non-crystalline In–Ga–Zn oxide with [In]:[Ga]:[Zn] = 2:1:1, O atom (neighbours Ga at 1.89 Å (which has 4 O), In at 2.09 Å (5 O), In at 2.11 Å (5 O)), non-defective cell, melt-quench realization 6, spectrum broadened by 1 eV, photon energies calibrated using the experimental ZnO peak
functional: LAK with a full core hole on r2SCAN geometries
remark: not checked against measurements; a learned potential made the glass
O K-edge σ_abs at peak 1 of 3: 0.93 Mb
O K-edge XANES peak height (absolute cross section, 2nd of 3 peaks): 0.81 Mb
peak absorption cross section σ_peak at the oxygen K edge (3rd peak out of 3): 0.88 Mb

non-crystalline In–Ga–Zn oxide with [In]:[Ga]:[Zn] = 2:1:3, O atom (neighbours Ga at 1.84 Å (which has 4 O), Zn at 2.00 Å (5 O), Zn at 2.05 Å (4 O), Ga at 2.14 Å (5 O)), non-defective cell, melt-quench realization 7, spectrum broadened by 1 eV, photon energies calibrated using the experimental ZnO peak
functional: r2SCAN with a full core hole
remark: not checked against measurements; a learned potential made the glass
O K-edge σ_abs at peak 1 of 2: 0.79 Mb
O K-edge XANES peak height (absolute cross section, 2nd of 2 peaks): 1.03 Mb

non-crystalline In–Ga–Zn oxide with [In]:[Ga]:[Zn] = 2:3:1, O atom (neighbours Ga at 1.86 Å (which has 4 O), Zn at 1.91 Å (4 O), In at 2.11 Å (5 O)), non-defective cell, melt-quench realization 7, spectrum broadened by 1 eV, photon energies calibrated using the experimental ZnO peak
functional: LAK with a full core hole on r2SCAN geometries
remark: not checked against measurements; a learned potential made the glass
O K-edge σ_abs at peak 1 of 3: 1.08 Mb
O K-edge XANES peak height (absolute cross section, 2nd of 3 peaks): 0.86 Mb
peak absorption cross section σ_peak at the oxygen K edge (3rd peak out of 3): 0.47 Mb

a-GaZnO (Ga:Zn = 1:1), O atom (neighbours Ga at 1.92 Å (which has 4 O), Ga at 1.95 Å (4 O), Ga at 1.98 Å (4 O), Zn at 2.22 Å (4 O)), non-defective cell, melt-quench realization 5, spectrum broadened by 1 eV, photon energies calibrated using the experimental ZnO peak
functional: r2SCAN with half a core hole
remark: not checked against measurements; a learned potential made the glass
O K-edge σ_abs at peak 1 of 2: 1.63 Mb
O K-edge XANES peak height (absolute cross section, 2nd of 2 peaks): 1.37 Mb

amorphous Ga-Zn oxide (Ga:Zn = 5:1), O atom (of a hydroxyl; neighbours Ga at 1.89 Å (which has 4 O), Ga at 1.89 Å (4 O); H at 0.973 Å; 0.97 Å from the defect) at interstitial H (charge +1; as a hydroxyl; nearest metals Ga at 2.4 Å, Ga at 2.4 Å, Ga at 2.8 Å, Ga at 3.0 Å and Ga at 3.1 Å), 1 eV broadening, energy scale calibrated to ZnO's measured peak
functional: r2SCAN with a full core hole
remark: not checked against measurements; a learned potential made the glass
height of the only peak in the O K-edge absorption cross-section: 1.98 Mb

a-InGaO (In:Ga = 1:5), O atom (neighbours Ga at 1.83 Å (which has 4 O), Ga at 1.88 Å (4 O), Ga at 1.92 Å (4 O); 2.42 Å from the defect) at an O vacancy (charge +2; the missing O was bonded to 3 Ga; nearest metals Ga at 2.2 Å, Ga at 2.6 Å, Ga at 2.9 Å, Ga at 3.1 Å and Ga at 3.1 Å), 1 eV line broadening, absolute energy scale set by the measured peak of ZnO
functional: r2SCAN with half a core hole
remark: not checked against measurements; a learned potential made the glass
O K-edge σ_abs at peak 1 of 3: 1.31 Mb
O K-edge XANES peak height (absolute cross section, 2nd of 3 peaks): 1.30 Mb
peak absorption cross section σ_peak at the oxygen K edge (3rd peak out of 3): 0.49 Mb

non-crystalline In–Ga–Zn oxide with [In]:[Ga]:[Zn] = 3:2:1, O atom (neighbours In at 2.03 Å (which has 5 O), In at 2.07 Å (6 O), In at 2.09 Å (5 O)), non-defective cell, melt-quench realization 1, spectrum broadened by 1 eV, photon energies calibrated using the experimental ZnO peak
functional: r2SCAN with half a core hole
remark: not checked against measurements; a learned potential made the glass
O K-edge σ_abs at peak 1 of 3: 0.87 Mb
O K-edge XANES peak height (absolute cross section, 2nd of 3 peaks): 0.79 Mb
peak absorption cross section σ_peak at the oxygen K edge (3rd peak out of 3): 0.83 Mb

amorphous InGaZnO4 quenched at 3 K/ps, O atom (of a hydroxyl; neighbours Zn at 2.05 Å (which has 5 O), Zn at 2.08 Å (5 O), In at 2.34 Å (5 O); H at 0.973 Å; 0.97 Å from the defect) at interstitial H (charge +1; as a hydroxyl; nearest metals Zn at 2.5 Å, Zn at 2.6 Å, In at 2.7 Å, Zn at 2.9 Å and Zn at 3.0 Å), 1 eV line broadening, absolute energy scale set by the measured peak of ZnO
functional: r2SCAN with half a core hole
remark: not checked against measurements; a learned potential made the glass
O K-edge σ_abs at peak 1 of 2: 1.32 Mb
O K-edge XANES peak height (absolute cross section, 2nd of 2 peaks): 0.58 Mb

non-crystalline In–Ga–Zn oxide with [In]:[Ga]:[Zn] = 5:1:6, O atom (neighbours Zn at 1.94 Å (which has 4 O), Zn at 2.08 Å (5 O), In at 2.12 Å (6 O)), non-defective cell, melt-quench realization 7, spectrum broadened by 1 eV, photon energies calibrated using the experimental ZnO peak
functional: LAK with a full core hole on r2SCAN geometries
remark: not checked against measurements; a learned potential made the glass
O K-edge σ_abs at peak 1 of 4: 1.20 Mb
O K-edge XANES peak height (absolute cross section, 2nd of 4 peaks): 0.66 Mb
peak absorption cross section σ_peak at the oxygen K edge (3rd peak out of 4): 0.60 Mb
oxygen K-edge X-ray absorption cross section at peak 4 of 4: 0.40 Mb

a-InZnO (In:Zn = 5:1), O atom (neighbours Zn at 1.90 Å (which has 4 O), In at 2.09 Å (6 O), In at 2.22 Å (6 O)), non-defective cell, melt-quench realization 6, spectrum broadened by 1 eV, photon energies calibrated using the experimental ZnO peak
functional: r2SCAN with half a core hole
remark: not checked against measurements; a learned potential made the glass
O K-edge σ_abs at peak 1 of 3: 0.73 Mb
O K-edge XANES peak height (absolute cross section, 2nd of 3 peaks): 0.92 Mb
peak absorption cross section σ_peak at the oxygen K edge (3rd peak out of 3): 1.00 Mb

a-InGaO (In:Ga = 2:1), O atom (of a hydroxyl; neighbours In at 2.17 Å (which has 6 O), In at 2.20 Å (6 O), In at 2.44 Å (6 O); H at 1.020 Å; 1.02 Å from the defect) at interstitial H (charge +1; as a hydroxyl; nearest metals In at 2.5 Å, In at 2.6 Å, In at 2.8 Å, Ga at 2.8 Å and In at 3.1 Å), 1 eV line broadening, absolute energy scale set by the measured peak of ZnO
functional: r2SCAN with a full core hole
remark: not checked against measurements; a learned potential made the glass
O K-edge σ_abs at peak 1 of 2: 0.97 Mb
O K-edge XANES peak height (absolute cross section, 2nd of 2 peaks): 1.59 Mb

amorphous Ga-Zn oxide (Ga:Zn = 1:2), O atom (neighbours Zn at 1.97 Å (which has 4 O), Zn at 1.99 Å (4 O), Ga at 2.06 Å (5 O), Zn at 2.11 Å (5 O); 2.62 Å from the defect) at an O vacancy (charge +2; the missing O was bonded to 4 Zn; nearest metals Zn at 2.2 Å, Zn at 2.6 Å, Zn at 3.0 Å, Ga at 3.1 Å and Zn at 3.2 Å), 1 eV broadening, energy scale calibrated to ZnO's measured peak
functional: r2SCAN with a full core hole
remark: not checked against measurements; a learned potential made the glass
O K-edge σ_abs at peak 1 of 3: 1.20 Mb
O K-edge XANES peak height (absolute cross section, 2nd of 3 peaks): 0.67 Mb
peak absorption cross section σ_peak at the oxygen K edge (3rd peak out of 3): 0.47 Mb